rev-vdW-DF2 gives the band of the torsion of CH3 bonded to N (mixed with the Hf-N stretch of N bonded to two C and Hf; torsion of CH3 bonded to C; one mode per cell) at the reacting site after the step Si-H* + Hf(NEtMe)4 → Si-Hf(NEtMe)3* + HNEtMe on Si(111):H with one H on every atop site (1.2 nm² cell) (remark: not checked against measurements; the product may have lower forms) an infrared intensity (per cell, field normal to the surface) of 0.0 km/mol.

rev-vdW-DF2 predicts that AlHCl adsorbed on Al/Cu-terminated θ-CuAl2 (101) slab has a net Bader charge on the adsorbate of -0.04 e, a work function change on adsorption (one adsorbate per 1.41 nm²) of 0.34 eV and a highest harmonic wavenumber of the adsorbate of 1493 cm-1.

HSE06+D3(BJ) predicts that O at an interstitial site near the interface between the WS2 monolayer and its amorphous HfO2 overlayer (0.1 Å into the monolayer WS2 from interface 1, bonded to 1 S at charge 0, bonded to 1 H + 1 Hf at charge -2) (remark: one site in one model; a metastable level; its depth differs with its charge; this method missed its lab check; includes rebonding) has a mass-weighted displacement ΔQ between the charge states (0/-1) of 11.8 amu^½ Å.

LDA on r²SCAN+rVV10 geometries predicts that a shorted capacitor of polar (Pca21) ZrO2 (111) between Ru(0001) electrodes (6 cation planes thick, hcp Ru strained to fit the film, abrupt single-domain model, polarization counted from cubic fluorite, with 1/2 H added for each outermost cation at its top interface, polarized away from the top interface) (remark: not checked against measurements; includes any change in the interface's reconstruction) has an energy change from the stoichiometric interface (relative to H2 at 0 K, uncorrected) of -0.47 eV per H added.

PBEsol on r²SCAN+rVV10 geometries predicts that a (001) superlattice composed of the perovskites SrTiO3 and SrZrO3 (2 and 2 cation planes in turn, stress-free, space group Pmc21, pseudocubic axes a ≤ b) (remark: not checked against measurements) has a mean Born effective charge of Zr along a of 6.01 e, a mean Born effective charge of Zr along b of 6.01 e, a mean Born effective charge of Zr along c of 6.46 e, a mean Born effective charge of O along a of -2.80 e, a mean Born effective charge of O along b of -2.80 e and a mean Born effective charge of O along c of -2.92 e.

r²SCAN+rVV10 gives rutile-phase TiO2 doped substitutionally with 1 Lu in place of Ti and interstitially with 1 H per 16 formula units (lowest arrangement found, stress-free, space group P1, the ideal rutile cell's axes a ≤ b) (remark: not checked against measurements; the rutile cell can't hold a distortion that may lower it) a lattice constant a of 4.580 Å, a lattice constant b of 4.653 Å, a lattice constant c of 2.982 Å, a volume per formula unit of 31.77 Å³ and a largest deviation of a cell angle from 90° of 0.8 degrees.

LAK on r²SCAN geometries predicts that an O atom (bonded to 1 In and 3 Ga; 2.81 Å from the defect) at interstitial H (charge -1; as H on metal; nearest metals Ga at 1.6 Å, Ga at 2.1 Å, In at 3.1 Å, Ga at 3.3 Å and Ga at 3.4 Å) in amorphous In-Ga-Zn oxide (In:Ga:Zn = 1:4:1) (remark: such values missed their lab check; a learned potential made the glass; usually not the lowest form at this charge; includes a lasting rearrangement of the glass) has a quadrupole coupling C_Q of ¹⁷O of -2.46 MHz.

r²SCAN-D4//ωB97X-D3(BJ) predicts that the gas-phase dissociation SeH(NHtBu) → Se(NHtBu) + H (remark: not checked against measurements) has a bond dissociation energy at 0 K of 2.63 eV.

HISS gives V_N defect in the interface region of Al2O3 on Al0.25Ga0.75N(0001) (1.5 Å into the Al0.25Ga0.75N from interface 1, the Ga face, (0001), of Al0.25Ga0.75N against Al2O3) (remark: one site in one model; a metastable level in HSE06; the defect moves or rebonds away from this site; includes a wider rearrangement of the stack; a lower state of another sort isn't counted; an unsure charge correction; the same calculation in HSE06 missed its lab check) a transition level above valence band of Al0.25Ga0.75N (+3/+2) of 2.71 eV.

PBEsol on r²SCAN geometries predicts that a-SiO2 (1 OH : 6 Si) with a single Rh interstitial (Fermi level at mid-gap) (remark: not checked against measurements; the glass is a bond-switching model) has a most stable charge state of 0.00 e.

HSE06 gives a near-interface V_O–N complex for a-Al2O3 on ZnO(11-20) (0.5 Å into the amorphous Al2O3 from interface 1) (remark: one site in one model) a net spin moment (charge state -1) of 0.00 μB, a length of the N atom's shortest bond, to Al (charge state -1) of 1.827 Å and an intrinsic atomic orbital (IAO) charge of the N atom (charge state -1) of -1.28 e.

ωB97X-D3(BJ) gives the gas-phase protolysis Ni(CH2CHCH2)Cp + HBr → NiCpBr + CH3CHCH2 an activation entropy at 298 K and 1 bar (from separated reactants, triplet path) of -109.1 J/(mol K) and a zero-point contribution to the activation enthalpy (from separated reactants, triplet path) of -3.3 kJ/mol.

LAK ΔSCF on r²SCAN geometries predicts that a Ga atom (with a share of the trapped electrons; neighbours O at 1.84, 1.93 and 2.10 Å; nearest metal Ga at 2.49 Å; 1.67 Å from the defect) at an O vacancy (charge 0; the missing O was bonded to 3 Ga; nearest metals Ga at 1.2 Å, Ga at 1.7 Å, Ga at 2.6 Å, Ga at 3.1 Å and Ga at 3.1 Å) in non-crystalline Ga-Zn oxide of metal composition Ga:Zn = 5:1 (remark: not checked against measurements; a learned potential made the glass; includes a lasting rearrangement of the glass) has a core-level Ga 2p binding-energy shift (relative to its element's mean in the defect-free film) of -0.21 eV.

RPBE predicts that a Si dangling bond with three O back-bonds near the nitrided SiO2/Si0.75Ge0.25(110) interface, with the Si0.75Ge0.25 strained to Si (6.1 Å into the amorphous SiO2 from interface 1, total charge 0, reaction: Si• + HF → Si-F + H) (remark: one path at one site in one model; the released atom ends up bonded, not free; not checked against measurements) has an energy of the transition state relative to the neutral dangling bond alone and HF in the gas of 0.92 eV and an energy of the final state relative to the neutral dangling bond alone and HF in the gas of -1.47 eV.

r²SCAN+rVV10 gives Nb substituting for Sb (Nb_Sb) in BiSbTe3 (P2/m) (an ordered alloy) a distance from the Nb atom to its nearest neighbour, Te (charge +2) of 2.78 Å, a displacement of the Nb atom from the lattice site (charge +2) of 0.09 Å, a distance from the Nb atom to its nearest neighbour, Te (charge +1) of 2.84 Å, a displacement of the Nb atom from the lattice site (charge +1) of 0.10 Å, a distance from the Nb atom to its nearest neighbour, Te (charge 0) of 2.86 Å and a displacement of the Nb atom from the lattice site (charge 0) of 0.09 Å.

RPBE on r²SCAN geometries gives an added La atom in a-Ta36Si14N50 (relaxed from the largest voids, mean over sites) (remark: the same calculation in r2SCAN missed its lab check; a learned potential made the glass; other atoms move most in some hops; the glass settled further at some sites; an estimate, as the glass settled further at some sites; single hops understate the barrier to diffusion) a solution energy at the easiest hop's saddle (against bulk La) of 1.90 eV.